Calculated properties

Formula; Space group; System; Theory; Valence band maximum below the vacuum level [eV]
SrAuBi; F-43m; (110) surface, 10.0 Å film; DFT (PBEsol); 3.06